Calculated properties

YCCl (space group C2/m) by r2SCAN+rVV10 -> E_f -1.54 eV atom⁻¹
Rb3NbSe4 (space group I-43m) by DFT-PBE -> D_calc 3.66 g/cm3, atomisation energy per atom 3.58 eV atom⁻¹
cubic K2NaGaH6 (space group Fm-3m) by DFT-r2SCAN -> calculated smallest direct band-gap energy E_g,dir 1.95 eV
Co2As (space group Amm2) by DFT-r2SCAN -> D_calc 8.81 g/cm3, decomposition energy (negative if stable) 136 meV atom⁻¹, atomisation energy per atom 4.11 eV atom⁻¹, density of states at the Fermi level 0.60 per eV per atom [observed: Co2As (phase not stated): density 8.28 g/cm³]